First-principles data

At the HSE06 level, hexagonal Y2RbCsSe4(11-20) surface (P-6m2) (t_film = 4.2 Å) shows an E_surf of 0.34 J/m².
According to BEEF-vdW, Ba6Pt2Au (P-31m) has a DOS within ~0.2 eV of E_F of 0.659 states/eV per atom.
According to vdW-DF-cx, a two-dimensional (2D) nanosheet of monoclinic HfScTe4 (P2/m) (1L) has a DOS within ~0.2 eV of E_F of 0.355 states/eV per atom.
At the HSE06+D3(BJ) level, monoclinic Bi3SbSeTe5 (Cm) shows a calculated largest spacing between adjacent energy levels near the Fermi level of 0.764 eV and a calculated occupied-unoccupied gap of 0.764 eV.
According to r²SCAN, a neutral phosphorus-on-palladium antisite (P_Pd) in tetragonal SnPd4BaP2 (P4/mmm) (32-atom cell, chemical potentials of the pure elements) has a defect formation enthalpy ΔH_f of 0.90 eV.
According to LDA, tetragonal AgCs2F4(100) surface (I4/mmm) (t_film = 11.1 Å) has a DOS within ~0.2 eV of E_F of 0.413 states/eV per atom.
At the BEEF-vdW level, Ta2AlC MAX phase (P63/mmc) shows a DOS within ~0.4 eV of E_F of 0.311 states/eV per atom.
According to PET-MAD-S 1.6 (machine-learned potential), monoclinic Ga4Au2Sc3 (C2/m) has a bulk modulus B of 93 GPa.
At the HSE06 level, rhombohedral Bi6Ca8Sr(10-11) surface (R-3) (t_film = 14.8 Å) shows a valence band maximum below the vacuum level of 3.57 eV.
In the lab, undoped LuVO4 (I41/amd) shows a band gap of 3.8 eV (single crystal). At the DD-r2SCANH level, Au substituting for V in scheelite-type LuVO4 (I41/a) (12.5% Au) (remark: doubtful: the cell's symmetry or starting geometry may have kept it from a lower structure) shows a calculated largest spacing between adjacent energy levels near the Fermi level of 2.081 eV, a calculated occupied-unoccupied gap of 2.081 eV, a net spin magnetization integrated over the cell of 2 Bohr magnetons and a largest on-site spin moment of 0.452 Bohr magnetons.
According to vdW-DF, a neutral interstitial hydrogen atom (H_i) in tetragonal Nb2Ti3 (I4/mmm) (supercell of 25 atoms) has a DOS within ~0.4 eV of E_F of 1.424 states/eV per atom.
At the r²SCAN level, orthorhombic Ag2Au3In5Ni2 (Imm2) shows a mean nearest-neighbour (NN) distance of indium for a coordination number of 12 of 3.020 Å.
At the PBEsol level, substitutional silicon on the aluminum site (Si_Al) (13-fold site) in monoclinic Al8CuRh2 (C2/m) (1/24 substitution) shows a substitution energy E_sub of 0.13 eV.
At the PBEsol level, rhombohedral ZnCuIrSr (R3m) shows a DOS within ~0.4 eV of E_F of 0.460 states/eV per atom.
At the LAK level, Al substituting for Si (site 1 of 3) in Sr2Pt3GaSi4 (C222) (1 in 12) shows a DOS within ~0.4 eV of E_F of 0.352 states/eV per atom.
At the r²SCAN level, orthorhombic Ni5Ge(010) surface (Cmmm) (t_film = 5.2 Å) (remark: doubtful: it includes the strain energy of another functional's geometry) shows an E_surf of 2.56 J/m².